Calculated properties

tetragonal Mn2AuIn in P4/mmm, No. 123, (110)-plane biaxial strain: +1% by GGA-PBE -> perpendicular strain ε⊥ along the (110) normal -0.569 %
cubic RbAlO2 in Fd-3m, No. 227, at the lattice parameters of CsAlO2 by WC -> ν_VRH 0.297, longitudinal acoustic velocity (polycrystalline average) 6.228 km s⁻¹, transverse sound velocity vt of the polycrystalline aggregate 3.348 km s⁻¹, Debye temperature (elastic) 435.0 K
tetragonal Fe2CoNi in P4/mmm, No. 123 by EAM (force field) -> C44 97.13 GPa
hexagonal TaSSe in P63mc, No. 186, at p = 1 GPa by rev-vdW-DF2 -> volume per atom 20.4 A^3/atom
FeNiO2 in P4/mmm, -1.5% biaxial strain in the (001) plane by GGA-PBEsol -> volume per atom 9.2 A^3/atom
hexagonal LiNbCl3 in P63/mmc, No. 194 by GGA-PBEsol (remark: doubtful) -> DOS within ~0.2 eV of EF 0.465 states/eV per atom
IrNbS in Pmn21 by PET-MAD-S 1.6+D3(BJ) (machine-learned potential) -> volume per atom 17.9 A^3/atom
orthorhombic WTa3N2 in Imm2, No. 44 by LAK -> DOS within ~0.2 eV of EF 0.365 states/eV per atom
monoclinic PdPtCo2O4 in C2/m, No. 12 by r²SCAN -> DOS within ~0.2 eV of EF 0.139 states/eV per atom
Pt2HgV2O8 in Fddd by PBE+U -> maximum site-projected spin moment 0.000 μ_B
trigonal PbGe2SnTe5 in P3m1, No. 156, (0001)-plane biaxial strain: +1% by revPBE (remark: doubtful) -> DOS within ~0.2 eV of EF 0.466 states/eV per atom
FeCo2Ni4 in R-3m by GGA-PBEsol -> net magnetic moment μ 1.17 Bohr magnetons per atom
ZrSnSe4, sheet, -0.8% biaxial strain in its plane by GGA-PBEsol -> WF 5.67 eV
trigonal ZrNb2Mo3N6 in P3m1, No. 156 by PET-OMAD-S (machine-learned potential) -> volume per atom 10.4 A^3/atom
cubic SnMg in Fm-3m, No. 225 by DFT-LDA (remark: doubtful: the cell is unstable against strain in DFT) -> C11 106.1 GPa, C12 13.68 GPa, C44 -15.10 GPa
rhombohedral Pr4Cr3C6 in R-3m, No. 166 by GGA-PBE -> formation enthalpy 0.52 eV per atom
orthorhombic TiPdSi2 in Pmn21, No. 31 by MACE-MPA-0 (machine-learned potential) -> formation enthalpy -0.52 eV per atom
orthorhombic Ti4AgCu3 in Amm2, No. 38, (001)-plane biaxial strain: +2% by GGA-PBEsol -> volume per atom 14.7 A^3/atom
tetragonal Ge4Si in I-4m2, No. 119 by GGA-PBEsol -> formation enthalpy 0.01 eV per atom
Pb2CGe in R3m by PBE+D3 -> DOS within ~0.2 eV of EF 0.404 states/eV per atom, Fermi velocity averaged over the Fermi surface 8.755 10⁵ m/s
monoclinic Cd4AsPCl2 in Pm, No. 6, Pm ordered phase, 62% dissimilar pairs by PET-OMat-S+D3(BJ) (machine-learned potential) -> energy per atom referenced to the Pm-ordered phase with 46% unlike pairs -97.44 meV atom⁻¹
VAlN in P4/nmm by BLYP -> DOS within ~0.2 eV of EF 0.578 states/eV per atom
LiBr in P63/mmc, -1% biaxial strain in the (10-10) plane by GW (G0W0 from PBE) -> calculated bandgap energy 7.04 eV; vs experiment: unstrained LiBr (Fm-3m): band gap = 7.9 eV
trigonal GaAlSb2 in P3m1, No. 156, +0.75% uniaxial deformation along [11-20] by GGA-PBEsol -> volume per atom 29.0 A^3/atom